First-principles data

formula & symmetry & case & theory & remark & result \\
\hline
Rb4 Se1 Te1 & R-3m, no. 166 & (11-20) surface, t_film = 5.8 Å & TM & doubtful: it includes the strain energy of another functional's geometry & γ_surf 0.2 J m-2 \\
5H-CaAlSi & - & substitutional Ti impurity at the Ca site (site 3 of 3), substituted fraction x = 1/15 & r2SCAN & - & lattice parameter a 4.181 Å; lattice parameter c 21.46 Å; mean dopant–neighbour distance over the 12 closest atoms 3.070 Å; volume change per atom -2.443 % \\
Ca1 Co4 La1 P4 & P4/mmm, no. 123 & (101) surface, t_film = 7.1 Å & r2SCAN & - & E_vac − EF 4.3 eV \\
Fr1 H1 Po1 & Amm2, no. 38 & (010) surface, t_film = 12.5 Å & r2SCAN & - & E_vac − EF 3.0 eV \\